formula, space group, method, magnetic moment [μB per atom]
ZnIn2Te4, "Fd-3m, #227", HSE06+D3, 0.0
Bi3GaO6, R3, r²SCAN+rVV10, 0.0